Simulation summary

| Crystal | Case | Method | Remark | Result |
|---|---|---|---|---|
| HfS2 (P-3m1) with V on 11.1% of the Hf sites (1.7×10²¹ cm⁻³) | bulk layered crystal, periodic array of neutral dopants, at the undoped r2SCAN+rVV10 lattice, no spin-orbit coupling | HSE06 on r2SCAN+rVV10 geometries | not checked against measurements | shift of the valence band maximum on doping, referenced to the host atomic cores 0.037 eV; Bloch spectral weight of the VB edge 99 %; V contribution to the valence band maximum 0.4 %; VBM spin splitting (minority − majority) -0.024 eV |
| bulk GaSb (F-43m) in which Mg substitutes for 6.25% of the Ga (N_Mg = 1.1×10²¹ cm⁻³) | periodic array of neutral dopants, at the undoped r2SCAN+rVV10 lattice, no spin-orbit coupling | r²SCAN | not checked against measurements | shift of the valence band maximum on doping, referenced to the host atomic cores 0.086 eV; Bloch spectral weight of the VB edge 97 %; Mg contribution to the valence band maximum 0.5 %; dopant-induced CB edge shift (host-core reference) 0.159 eV; unfolded spectral weight of the conduction band minimum 86 %; percentage contribution of magnesium to the conduction band minimum (CBM) 0.3 % |
| P-4m2 phase of GaAlAs2 with carbon substituted for 3.12% of its aluminum atoms (3.4×10²⁰ dopants per cm³) | ordered alloy, periodic array of neutral dopants, at the undoped r2SCAN lattice, no spin-orbit coupling | LAK on r2SCAN geometries | not checked against measurements | shift of the valence band maximum on doping, referenced to the host atomic cores 0.005 eV; Bloch spectral weight of the VB edge 99 %; C contribution to the valence band maximum 0.3 %; VBM spin splitting (minority − majority) 0.008 eV; dopant-induced CB edge shift (host-core reference) -0.045 eV; unfolded spectral weight of the conduction band minimum 90 % |
| hexagonal 2H-WS2 (P63/mmc) with S sites 1.56% occupied by Cl (5.7×10²⁰ dopants/cm³) | bulk layered crystal, periodic array of neutral dopants, at the undoped r2SCAN+rVV10 lattice, site symmetry m, no spin-orbit coupling | TASK on r2SCAN+rVV10 geometries | not checked against measurements; another form is close in energy, and other methods may prefer it | shift of the valence band maximum on doping, referenced to the host atomic cores -0.013 eV; Bloch spectral weight of the VB edge 99 %; Cl contribution to the valence band maximum 0.2 %; VBM spin splitting (minority − majority) 0.019 eV; dopant-induced CB edge shift (host-core reference) -0.044 eV; unfolded spectral weight of the conduction band minimum 72 % |